SOGGA gives Cu2CdSnS2Se2 [C2] (+1.5% biaxial strain in the (001) plane) an energy relative to the unstrained cell of 2.400 meV/atom and a mean in-plane stress, positive in tension of 1.229 GPa.

PBEsol gives AlSb (+2% uniaxial deformation along [110]) an energy relative to the unstrained cell of 2.721 meV/atom and a uniaxial stress, positive in tension of 1.492 GPa.

PET-OMAD-S (machine-learned potential) predicts that TaW2B6 [R-3m] (-1.5% uniaxial strain along [11-20], other dimensions held) has an energy relative to the unstrained cell of 3.752 meV/atom and a uniaxial stress, positive in tension of -9.108 GPa.

r2SCAN predicts that CaBi [No. 194] ((0001) in-plane biaxial strain of +1.6%) (remark: doubtful) has an energy relative to the unstrained cell of 4.708 meV/atom.